DFT results

| compound | symmetry | case | theory | remark | result |
|---|---|---|---|---|---|
| chalcopyrite magnesium germanium diarsenide | - | Cr incorporated on the Mg sublattice, in the growth that favours it most | r2SCAN with HSE06 band edges | - | E_form at the VBM (q = +2) 0.91 eV; E_form at the VBM (q = +1) 0.71 eV; E_form at the VBM (q = 0) 0.93 eV; E_form at the VBM (q = -1) 2.09 eV; E_form at the VBM (q = -2) 4.38 eV |
| monoclinic BiAsSe3 | P2_1/m | As vacancy, in the growth that favours it most | r2SCAN+rVV10 with HSE06 band edges | By its imaginary polar vibration the perfect crystal would distort at 0 K, and these numbers are for the undistorted form | formation energy ΔEf with the Fermi level at the center of the bandgap -0.04 eV |